BaSi2 (P4332) by DFT-PBE → VRH shear modulus G 34.09 GPa, Hill-averaged Young's modulus 84.18 GPa, elastic tensor component C11 85.34 GPa, elastic tensor component C12 36.60 GPa, elastic tensor component C44 42.70 GPa, ν_VRH 0.234
InN (F-43m) by PET-OMAD-S (machine-learned potential) → VRH shear modulus G 51.67 GPa, Hill-averaged Young's modulus 136.9 GPa, elastic tensor component C11 169.7 GPa, elastic tensor component C12 110.9 GPa, elastic tensor component C44 75.34 GPa
wurtzite InP (P6_3mc) by DFT-PBEsol → VRH shear modulus G 31.35 GPa, Hill-averaged Young's modulus 81.12 GPa, total energy with respect to the R-3m structure -90.34 meV per atom [measured: InP (F-43m): shear modulus 33 GPa, Young's modulus 86 GPa]
LiCdBi (F-43m), on the lattice of LiMgBi by PET-OMat-S (machine-learned potential) → VRH shear modulus G 22.63 GPa, Hill-averaged Young's modulus 57.17 GPa, elastic tensor component C11 63.58 GPa, elastic tensor component C12 28.58 GPa, elastic tensor component C44 26.87 GPa, ν_VRH 0.263
SnSi5 (P3m1) by DFT (r2SCAN) → VRH shear modulus G 57.08 GPa, Hill-averaged Young's modulus 139.2 GPa, elastic tensor component C11 163.9 GPa, elastic tensor component C12 44.19 GPa, elastic tensor component C13 36.97 GPa
Ba4Y2ScAlSe10 (Cm) by PET-OMat-S (machine-learned potential) → VRH shear modulus G 15.88 GPa, Hill-averaged Young's modulus 40.36 GPa, ν_VRH 0.271, longitudinal sound velocity vl (polycrystalline) 3.242 km/s, speed of sound (shear waves, polycrystal) 1.818 km/s, Debye temperature from elastic wave velocities 192.8 K
TiMo6 (Fmmm) by SevenNet-l3i5 (machine-learned potential) → VRH shear modulus G 37.66 GPa, Hill-averaged Young's modulus 107.3 GPa, ν_VRH 0.425, longitudinal sound velocity vl (polycrystalline) 5.581 km/s, speed of sound (shear waves, polycrystal) 2.015 km/s, Debye temperature from elastic wave velocities 270.7 K
Pb3SeTe2 (P-3m1) by DFT (LDA) → VRH shear modulus G 30.18 GPa, Hill-averaged Young's modulus 76.03 GPa, elastic tensor component C11 91.96 GPa, elastic tensor component C12 25.38 GPa, elastic tensor component C13 41.61 GPa
Pt6GaSb (P4/mmm) by PET-OMAD-S (machine-learned potential) → VRH shear modulus G 54.40 GPa, Hill-averaged Young's modulus 150.0 GPa, elastic tensor component C11 266.0 GPa, elastic tensor component C12 184.5 GPa, elastic tensor component C13 171.2 GPa, elastic tensor component C33 268.3 GPa
TiCrC2 (R-3m) by SevenNet-l3i5 (machine-learned potential) → VRH shear modulus G 124.4 GPa, Hill-averaged Young's modulus 320.4 GPa, elastic tensor component C11 407.5 GPa, elastic tensor component C12 171.7 GPa, elastic tensor component C13 179.1 GPa, elastic tensor component C33 385.3 GPa
Fe2Pt3Pd3 (P4mm) by SevenNet-l3i5 (machine-learned potential) → VRH shear modulus G 69.27 GPa, Hill-averaged Young's modulus 188.1 GPa, elastic tensor component C11 303.2 GPa, elastic tensor component C12 182.7 GPa, elastic tensor component C13 182.6 GPa, elastic tensor component C33 280.2 GPa
ScAlAs2 (R3m) by PET-OMat-S (machine-learned potential) → VRH shear modulus G 15.14 GPa, Hill-averaged Young's modulus 41.75 GPa, elastic tensor component C11 83.58 GPa, elastic tensor component C12 37.94 GPa, elastic tensor component C13 42.19 GPa, elastic tensor component C33 110.3 GPa